First-principles data

r²SCAN+rVV10 run on Hf2Si3Se (Cmcm) finished: ΔEf = -0.86 eV atom⁻¹
r²SCAN+rVV10 run on Cs4Li3TaAs4(001) (I-42m, no. 121) finished: ionisation energy = 1.28 eV
band alignment in G0W0 (on r²SCAN's bands) run on Li2MgB4C4(100) (C2/c, no. 15) finished: IP (G0W0) = 2.71 eV, G0W0 electron affinity of the most stable surface = 0.74 eV
DFT-r2SCAN run on NaGaGeO4 (R3), (10-10) surface (remark: may be polar) finished: surface formation energy = 1.18 J/m2